ordered In0.5Ga0.25Al0.25N (#38) (-0.5% uniaxial deformation along [100]) was studied in HSE06+BSE, where its median photon energy hν for optical transitions equals 6.195 eV.

magnesium sesquicarbide (Mg2C3) (#58) was studied in r²SCAN, where its median photon energy hν for optical transitions equals 5.121 eV.

molybdenum(VI) oxide-II (shear strain of +1.5% between the [100] and [010] directions) was studied in EV93, where its median photon energy hν for optical transitions equals 5.412 eV.

ordered In2SSe1.5Te0.5 (#6) (P = 1.5 GPa) was studied in r2SCAN+D3(BJ), where its median photon energy hν for optical transitions equals 4.429 eV.

Within HSE06+BSE, stannic oxide (SnO2) (#40) is found to have a median photon energy hν for optical transitions of 6.080 eV.

CuAu-ordered copper gallium telluride was studied in r²SCAN, where its median photon energy hν for optical transitions equals 3.273 eV.

Within HSE06+BSE, InAl5As4P2 (#156) (P = 6 GPa) is found to have a median photon energy hν for optical transitions of 4.703 eV.

In2Al4PSb5 (#156) was studied in r2SCAN+D4, where its median photon energy hν for optical transitions equals 3.797 eV.

Within PBEsol, HfTi2SiO8 (Pmmn) (on the lattice of HfSn2SiO8) is found to have a median photon energy hν for optical transitions of 5.791 eV.

Within RS-DDH, orthorhombic SiS2 (Ibam) (-4.5% biaxial strain in the (010) plane) (remark: doubtful: the result may owe much to the strain of another method's geometry) is found to have a median photon energy hν for optical transitions of 9.601 eV.

PbCu3InS4 (Ama2) (on the lattice of BaCu3InS4) was studied in PBEsol, where its median photon energy hν for optical transitions equals 3.104 eV.

RbScGaF7 (#74) was studied in PBEsol, where its median photon energy hν for optical transitions equals 12.42 eV and its relative energy vs. Amm2 ordering equals -8.802 meV per atom.

Within r²SCAN, Zn3S2Se (#186) (P = 2 GPa) is found to have a median photon energy hν for optical transitions of 6.637 eV.

MgPb3S3Se (#160) (+4.5% (0001) biaxial strain) was studied in TASK, where its median photon energy hν for optical transitions equals 4.420 eV.

Within MS0, NaScW2O8 (#164) is found to have a median photon energy hν for optical transitions of 8.129 eV.

SnAlF5 (#71) was studied in PBEsol, where its median photon energy hν for optical transitions equals 7.833 eV.

ordered Sn0.75Ge0.25O2 (#71) (-2.4% (001) biaxial strain) was studied in r²SCAN, where its median photon energy hν for optical transitions equals 10.60 eV and its mean in-plane stress (negative in compression) equals -16.37 GPa.

Within r2SCAN+rVV10, TlI-type tin(II) sulfide (+0.8% uniaxial deformation along [010]) is found to have a median photon energy hν for optical transitions of 2.879 eV, a strain-induced change in total energy of 0.202 meV per atom and a uniaxial stress (+ tensile, − compressive) of 0.394 GPa.

SnGeO2 (Pc) (+1% biaxial strain in the (010) plane) was studied in MGGAC, where its median photon energy hν for optical transitions equals 5.222 eV.

Within r²SCAN, Ac2HfN2S2 (#139) is found to have a median photon energy hν for optical transitions of 6.260 eV.

Within PBEsol, ordered Mg0.5Hg0.25Zn0.25S (#8) (-3% (010) biaxial strain) is found to have a median photon energy hν for optical transitions of 5.881 eV, a strain-induced change in total energy of 12.38 meV per atom and a mean in-plane stress (negative in compression) of -2.807 GPa.

CuGa2PSe2 (#119) was studied in r²SCAN, where its median photon energy hν for optical transitions equals 4.560 eV.

LaAlSe2 (#8) (P = 6 GPa) was studied in HSE06, where its median photon energy hν for optical transitions equals 3.752 eV.

Within SCAN+rVV10, Sr8SnPbO12 (#148) (+2% uniaxial deformation along [11-20]) is found to have a median photon energy hν for optical transitions of 8.497 eV.

YSc3O6 (#148) was studied in r²SCAN, where its median photon energy hν for optical transitions equals 8.450 eV.

Within HSE06, YbFCl (P4/nmm) (at 12 GPa) is found to have a median photon energy hν for optical transitions of 12.73 eV.

Within TASK, TiSeS4 (P2/m) (-3.6% biaxial strain in the (100) plane, other dimensions held) is found to have a median photon energy hν for optical transitions of 3.052 eV.

Within DD-r2SCANH, xenon (Xe) (#194) (remark: doubtful: the result may owe much to the strain of another method's geometry) is found to have a median photon energy hν for optical transitions of 14.07 eV.

ordered ZnSe0.125Te0.875 (#25) (shear strain of +1.2% between the [100] and [001] directions) was studied in r²SCAN, where its median photon energy hν for optical transitions equals 4.946 eV, its strain-induced change in total energy equals 0.374 meV per atom and its stress in shear equals 0.401 GPa.

Within OFR2, SrPbHf2O6 (#44) is found to have a median photon energy hν for optical transitions of 6.848 eV.

4H-SnS2 (P63mc) (at 8 GPa) was studied in r2SCAN+D3(BJ), where its median photon energy hν for optical transitions equals 5.694 eV.

lithia (Li2O) (#141) was studied in r²SCAN, where its median photon energy hν for optical transitions equals 7.387 eV.